Calculated properties

- Mg4WRh5 (P4/mmm): r2SCAN meta-GGA mean Bader effective charge Q$_{B}$ of Mg 1.58 e, mean Bader effective charge Q$_{B}$ of W 0.84 e, mean Bader effective charge Q$_{B}$ of Rh -1.44 e
- Ga$_{2}$Zn$_{3}$Mg$_{2}$ (C2/m): r2SCAN meta-GGA mean Bader effective charge Q$_{B}$ of Mg 1.56 e, mean Bader effective charge Q$_{B}$ of Zn -0.29 e, mean Bader effective charge Q$_{B}$ of Ga -1.12 e
- TbAsSe (Pnma): r2SCAN meta-GGA mean Bader effective charge Q$_{B}$ of Tb 1.80 e, mean Bader effective charge Q$_{B}$ of As -0.56 e, mean Bader effective charge Q$_{B}$ of Se -1.24 e
- Pt$_{2}$Rh$_{8}$Cr (C2/m): r2SCAN meta-GGA mean Bader effective charge Q$_{B}$ of Cr 1.04 e, mean Bader effective charge Q$_{B}$ of Rh -0.06 e, mean Bader effective charge Q$_{B}$ of Pt -0.29 e
- ReWTi (Cmcm): r2SCAN meta-GGA mean Bader effective charge Q$_{B}$ of Ti 1.37 e, mean Bader effective charge Q$_{B}$ of W -0.10 e, mean Bader effective charge Q$_{B}$ of Re -1.27 e
- Pt$_{2}$NiMo (I4/mmm): r2SCAN meta-GGA mean Bader effective charge Q$_{B}$ of Mo 1.13 e, mean Bader effective charge Q$_{B}$ of Ni 0.10 e, mean Bader effective charge Q$_{B}$ of Pt -0.61 e
- In$_{3}$Cu$_{3}$Sr (Pmmn): r2SCAN meta-GGA mean Bader effective charge Q$_{B}$ of Sr 1.37 e, mean Bader effective charge Q$_{B}$ of Cu -0.46 e, mean Bader effective charge Q$_{B}$ of In 0.01 e
- BaTm2ZnO5 (Pnma): r2SCAN meta-GGA mean Bader effective charge Q$_{B}$ of Ba 1.54 e, mean Bader effective charge Q$_{B}$ of Tm 2.16 e, mean Bader effective charge Q$_{B}$ of Zn 1.24 e, mean Bader effective charge Q$_{B}$ of O -1.42 e
- CsRuSe2 (C2/c): r²SCAN+rVV10 mean Bader effective charge Q$_{B}$ of Cs 0.79 e, mean Bader effective charge Q$_{B}$ of Ru 0.37 e, mean Bader effective charge Q$_{B}$ of Se -0.58 e
- NbCdLiO$_{4}$ (Cmcm): r2SCAN meta-GGA mean Bader effective charge Q$_{B}$ of Li 0.90 e, mean Bader effective charge Q$_{B}$ of Cd 1.39 e, mean Bader effective charge Q$_{B}$ of Nb 2.67 e, mean Bader effective charge Q$_{B}$ of O -1.24 e
- Cs2ZnPH (P2_1/m): r²SCAN+rVV10 mean Bader effective charge Q$_{B}$ of Cs 0.73 e, mean Bader effective charge Q$_{B}$ of Zn 0.45 e, mean Bader effective charge Q$_{B}$ of P -1.33 e, mean Bader effective charge Q$_{B}$ of H -0.57 e
- BiLa$_{5}$Se$_{4}$ (Immm): r²SCAN+rVV10 mean Bader effective charge Q$_{B}$ of La 1.54 e, mean Bader effective charge Q$_{B}$ of Bi -1.61 e, mean Bader effective charge Q$_{B}$ of Se -1.52 e
- C$_{12}$H$_{8}$CdI$_{2}$N$_{4}$O (P2$_{1}$): r²SCAN+rVV10 mean Bader effective charge Q$_{B}$ of Cd 1.05 e, mean Bader effective charge Q$_{B}$ of C 0.38 e, mean Bader effective charge Q$_{B}$ of O -1.14 e, mean Bader effective charge Q$_{B}$ of N -1.04 e, mean Bader effective charge Q$_{B}$ of H 0.11 e, mean Bader effective charge Q$_{B}$ of I -0.57 e
- PmTlNa$_{2}$I$_{6}$ (R3): r²SCAN+rVV10 mean Bader effective charge Q$_{B}$ of Na 0.87 e, mean Bader effective charge Q$_{B}$ of Tl 0.61 e, mean Bader effective charge Q$_{B}$ of Pm 1.91 e, mean Bader effective charge Q$_{B}$ of I -0.71 e
- Al$_{17}$La$_{2}$ (R$\bar{3}$m): r2SCAN meta-GGA mean Bader effective charge Q$_{B}$ of La 1.32 e, mean Bader effective charge Q$_{B}$ of Al -0.15 e
- Sc$_{6}$Si$_{2}$Te$_{3}$Se (C2/m): r2SCAN meta-GGA mean Bader effective charge Q$_{B}$ of Sc 1.59 e, mean Bader effective charge Q$_{B}$ of Si -2.02 e, mean Bader effective charge Q$_{B}$ of Te -1.32 e, mean Bader effective charge Q$_{B}$ of Se -1.50 e
- Bi$_{2}$InTi$_{5}$ (I4/mcm): r2SCAN meta-GGA mean Bader effective charge Q$_{B}$ of Ti 0.88 e, mean Bader effective charge Q$_{B}$ of In -1.30 e, mean Bader effective charge Q$_{B}$ of Bi -1.56 e
- MgTaNi4 (F-43m): r2SCAN meta-GGA mean Bader effective charge Q$_{B}$ of Mg 1.59 e, mean Bader effective charge Q$_{B}$ of Ta 1.00 e, mean Bader effective charge Q$_{B}$ of Ni -0.65 e
- In$_{3}$Sc$_{10}$Te$_{3}$ (P$\bar{6}$2m): r2SCAN meta-GGA mean Bader effective charge Q$_{B}$ of Sc 1.24 e, mean Bader effective charge Q$_{B}$ of In -2.29 e, mean Bader effective charge Q$_{B}$ of Te -1.85 e
- Sm$_{4}$Na$_{5}$Si$_{4}$O$_{16}$F (I$\bar{4}$): r2SCAN meta-GGA mean Bader effective charge Q$_{B}$ of Na 0.89 e, mean Bader effective charge Q$_{B}$ of Sm 2.26 e, mean Bader effective charge Q$_{B}$ of Si 3.30 e, mean Bader effective charge Q$_{B}$ of O -1.61 e, mean Bader effective charge Q$_{B}$ of F -0.85 e
- In$_{2}$Ba$_{4}$Te$_{2}$S$_{5}$ (P4/mbm): r²SCAN+rVV10 mean Bader effective charge Q$_{B}$ of Ba 1.47 e, mean Bader effective charge Q$_{B}$ of In 1.06 e, mean Bader effective charge Q$_{B}$ of Te -0.82 e, mean Bader effective charge Q$_{B}$ of S -1.27 e
- Al$_{3}$Ni$_{6}$V (P2$_{1}$/m): r2SCAN meta-GGA mean Bader effective charge Q$_{B}$ of V 1.04 e, mean Bader effective charge Q$_{B}$ of Ni -1.13 e, mean Bader effective charge Q$_{B}$ of Al 1.92 e
- C$_{19}$H$_{13}$ClF$_{2}$N$_{2}$O$_{2}$ (P$\bar{1}$): r²SCAN+rVV10 mean Bader effective charge Q$_{B}$ of C 0.27 e, mean Bader effective charge Q$_{B}$ of H 0.12 e, mean Bader effective charge Q$_{B}$ of O -1.19 e, mean Bader effective charge Q$_{B}$ of N -1.33 e, mean Bader effective charge Q$_{B}$ of Cl -0.21 e, mean Bader effective charge Q$_{B}$ of F -0.69 e
- La3NS3 (Pnma): r2SCAN meta-GGA mean Bader effective charge Q$_{B}$ of La 1.90 e, mean Bader effective charge Q$_{B}$ of N -1.67 e, mean Bader effective charge Q$_{B}$ of S -1.34 e